Calculated properties

With r2SCAN+rVV10, we obtain for Tl₂AgNbS₄ [Fddd] a Vzz(Tl) of -4.79 ×10²¹ V/m², an EFG asymmetry (Tl) of 0.39, a Vzz(Ag) of -4.81 ×10²¹ V/m², an EFG asymmetry (Ag) of 0.44, a Vzz(Nb) of 1.52 ×10²¹ V/m² and an EFG asymmetry (Nb) of 0.62.
With r2SCAN+rVV10, we obtain for Rb₂LiLaCl₆ [Fm3̄m] a mean atomic volume of 29.0 Å³ per atom.
With r2SCAN+rVV10, we obtain for Ba₅Bi₂P [Pnma] a Vzz(Bi) of 11.2 ×10²¹ V/m², an EFG asymmetry (Bi) of 0.49, a magnitude of e²qQ/h at the Bi site of 114 MHz, a highest ν_NQR(Bi) of 18.6 MHz, a Vzz(P) of 1.76 ×10²¹ V/m² and an EFG asymmetry (P) of 0.13.
Calculations on the 121Sb Mössbauer spectrum of Ni₅GeSb [P4/mmm] with DFT-r2SCAN yield an isomer shift (IS) at the Sb site relative to InSb of 3.43 mm/s, a quadrupole coupling eQV_zz at the Sb site of 0.71 mm/s, a Vzz(Sb) of -1.63 ×10²¹ V/m² and an EFG asymmetry (Sb) of 0.00.
With DFT-r2SCAN, we obtain for Zr₆Co₂Zn [Immm] a mean atomic volume of 19.5 Å³ per atom.
Calculations on NbCo₅Ga₄ [P4/mmm] with DFT-r2SCAN yield a Vzz(Nb) of -3.27 ×10²¹ V/m², an EFG asymmetry (Nb) of 0.15, a magnitude of e²qQ/h at the Nb site of 25.3 MHz and a highest ν_NQR(Nb) of 4.21 MHz.
Calculations on Na₂Co₂TeO₆ [C2/m] with r2SCAN+U yield a cobalt 3d occupation number per atom of 7.2, a DOS-weighted average of E − E_VBM over occupied Co 3d states of -2.63 eV, a tellurium 5s occupation number per atom of 0.7, a DOS-weighted average of E − E_VBM over occupied Te 5s states of -10.01 eV, a tellurium 5p occupation number per atom of 1.3 and a DOS-weighted average of E − E_VBM over occupied Te 5p states of -6.13 eV.
With r2SCAN+U shifted to the HSE06 gap, we obtain for ScCr(BO3)2 [R-3] a no(589 nm) of 1.95 and a RI at 589 nm (along c) of 1.87.
With DFT-r2SCAN, we obtain for PdIn₆Sn₂ [Amm2] an interband imaginary permittivity ε″ at 3 eV of 8.7 and an interband imaginary permittivity ε″ at 5 eV of 3.0.
With DFT-r2SCAN, we obtain for URuS₃ [Pnma] a splitting between the top valence band and the next same-spin band of 0.05 eV.
With DFT-r2SCAN, we obtain for Ca13Ir2 [P-1] a ρ × λ (worst axis) of 35.9 ×10⁻¹⁶ Ω m².
Calculations on NH₄Cl·NH₃ [Pca2₁] with r2SCAN+rVV10 yield a mean atomic volume of 12.5 Å³ per atom.
With DFT-r2SCAN, we obtain for BaV2O6 [C222] a density ρ of 3.92 g/cm^3.
Calculations on Ba2NpCl8 [C2/m] with r2SCAN+rVV10 yield a volume magnetization μ0M of 0.12 T.
With r2SCAN+rVV10, we obtain for Ba₃Ag₂Zn₂Sb₄ [P3̄m1] a color coordinate L* of 74, an a* of 1, a CIELAB b* of 3 and a chroma C* of 4.
Calculations on BaPd₄BiAs₂ [P4/mmm] with DFT-r2SCAN yield a plasma energy ħω_p of 4.43 eV, an RMS Fermi velocity of 5.60 ×10⁵ m/s, a ρλ of 14.4 ×10⁻¹⁶ Ω m², an ωp,min of 1.58 eV, a maximum plasma frequency of 5.31 eV and a resistivity–mean free path product along the best axis of 10.1 ×10⁻¹⁶ Ω m².